DFT results

Ta4HfC2N2 (No. 12)
functional: PET-OMAD-S (machine-learned potential)
formation energy: -1.0 eV per atom

MoRhO5 (No. 51)
functional: DFT-r2SCAN
formation energy: -1.4 eV per atom